First-principles data

| Crystal | Case | Theory | Remark | Result |
|---|---|---|---|---|
| reaction Rh(acac)(CO)2* → Rh(CO)2* + acac* on Rh(111) precovered with 5.1 H per nm² | 1.57 nm² cell, acac: acetylacetonate | harmonic transition-state theory on optB88-vdW//rev-vdW-DF2 | the same calculation in rev-vdW-DF2 missed its lab check on clean surfaces' barriers; DFT didn't follow the whole path; may be too fast, as any rise to the separated fragments isn't counted | decadic logarithm of the forward rate coefficient in s⁻¹ at 200 °C 2.3; decadic logarithm of the forward rate coefficient in s⁻¹ at 300 °C 4.2; decadic logarithm of the forward rate coefficient in s⁻¹ at 400 °C 5.6; decadic logarithm of the reactive sticking coefficient at 300 °C in the absence of blocking by the layer 0.0 |
| freestanding (100)-oriented antipolar Pbca ZrO₂ thin film with a thickness of 6 cation layers | hkl in the 10.1 × 5.3 × 5.1 Å cell setting, O → 2 F substitution at a coverage of 2 per 27 Å² on each surface | r2SCAN on r2SCAN+rVV10 geometries | not checked against measurements | surface formation energy (mean of both faces, relative to the crystal and free HF and H2O at 0 K) -1.19 J m-2; formation energy relative to bulk monoclinic P21/c and gas-phase HF and H₂O at 0 K -290.5 meV per cation; ΔE_bulk of the parent phase relative to the m-phase (P21/c) 39.8 meV per cation; reaction energy relative to the bare film per O replaced by 2 F, consuming HF and releasing H₂O (negative if favorable) -2.559 eV; size of the vacuum-level shift from one face to the other 0.00 eV |
| gaseous HfCl3(NEtMe) | name: trichloro(ethylmethylamido)hafnium | ωB97X-D3(BJ) | - | zero-point energy E_ZP 3.117 eV |
| splitting of GeCl₂(CO)⁺ in vacuum into neutral GeCl₂ and the CO cation | - | ωB97M-V//ωB97X-D3(BJ) | not checked against measurements | energy of dissociation at 0 K 4.77 eV |
| the gas-phase dissociative electron attachment e⁻ + AsCl2Br → AsCl2 + Br⁻ | - | r2SCAN-D4//ωB97X-D3(BJ) | not checked against measurements | 0 K thermochemical threshold energy -0.69 eV |
| In-Ga-Zn oxide (amorphous, 2:1:2 metal atomic ratio) | O atom (bonded to 2 Ga and 1 Zn; 3.91 Å from the defect) at interstitial H (charge -1; as H on metal; nearest metals Ga at 1.6 Å, Ga at 2.1 Å, Zn at 2.9 Å, Ga at 3.2 Å and Ga at 3.2 Å) | r²SCAN | such values missed their lab check; a learned potential made the glass; usually not the lowest form at this charge; the sign means little, as η is near 1 | ¹⁷O C_Q 2.41 MHz; η (EFG) 0.99 |
| the reaction RuO(C6H6)* → Ru(C6H6)* + O* on Ru(10-11) | - | rev-vdW-DF2 | close to its periodic image, so may depend on the cell's size | Ru–O distance in the transition state, breaking bond 2.45 Å; imaginary frequency of the transition state (magnitude, rigid slab) 163 cm⁻¹; net charge on the adsorbate at the saddle point (Bader partitioning) -1.02 e; E_ZPE(TS) − E_ZPE(IS) -0.01 eV |
| gaseous PH2(SMe) | - | PBE0-D3(BJ) | - | dipole moment of the molecule, μ 2.06 D; E_HOMO -6.97 eV; computed E_gap (HOMO-LUMO) 6.59 eV; zero point energy 148.9 kJ mol⁻¹; standard molar entropy at 298 K 300 J/(mol K); wavenumber of the strongest IR-active mode in the harmonic approximation 2370 cm⁻¹ |